First-principles data

DFT (r2SCAN) predicts that ScPt2Be3 (P6/mmm, no. 191) has a volumetric mass density of 9.63 g cm⁻³, an energy relative to the most stable decomposition products of 53 meV/atom, a cohesive energy of the solid of 5.25 eV per atom and a total density of states (TDOS) at EF of 0.46 per eV per atom.

DFT (r2SCAN) predicts that SrNiH3 (Pm-3m) has a volumetric mass density of 5.07 g cm⁻³, an energy relative to the most stable decomposition products of 27 meV/atom, a cohesive energy of the solid of 3.14 eV per atom and a total density of states (TDOS) at EF of 0.18 per eV per atom.

DFT (r2SCAN) gives BiScTe2 (R-3m) a volumetric mass density of 6.98 g cm⁻³, an energy relative to the most stable decomposition products of 344 meV/atom, a cohesive energy of the solid of 3.33 eV per atom and a total density of states (TDOS) at EF of 0.65 per eV per atom.

DFT (r2SCAN) predicts that CaMnF4 (I41/a, no. 88) has a volumetric mass density of 3.67 g cm⁻³, an energy relative to the most stable decomposition products of 19 meV/atom and a cohesive energy of the solid of 5.02 eV per atom.